With PET-OMAD-S (machine-learned potential), we obtain for Li$_{2}$PbSe$_{2}$ [P$\bar{3}$m1, trigonal] (remark: without LO-TO splitting) a highest Γ-point phonon frequency of 310 cm-1. Calculations on CuAlGaS$_{3}$Br [Cm, monoclinic] with r2SCAN (remark: without LO-TO splitting) yield a highest Γ-point phonon frequency of 456 cm-1. Calculations on AgAu2PSe4 [I222] (at 1.5 GPa) with SOGGA (remark: without LO-TO splitting) yield a highest Γ-point phonon frequency of 394 cm-1. With PET-MAD-S 1.6 (machine-learned potential), we obtain for VWP2 [Imm2] (remark: without LO-TO splitting) a highest Γ-point phonon frequency of 427 cm-1. With PBEsol, we obtain for CsC2O2 [C2/m] (-2.4% uniaxial strain along [010]) (remark: without LO-TO splitting) a highest Γ-point phonon frequency of 1775 cm-1. Calculations on L12 MnNi3 [Pm-3m] (+2% uniaxial strain along [110], other dimensions held) with r2SCAN (remark: without LO-TO splitting) yield a highest Γ-point phonon frequency of 289 cm-1. Calculations on CaIrPtSi$_{2}$ [I$\bar{4}$m2, tetragonal] with LDA (remark: without LO-TO splitting) yield a highest Γ-point phonon frequency of 500 cm-1. Calculations on ordered CdAl$_{0.75}$Ga$_{0.25}$AsO [P1, triclinic] with MACE-MPA-0 (machine-learned potential) (remark: without LO-TO splitting) yield a highest Γ-point phonon frequency of 615 cm-1.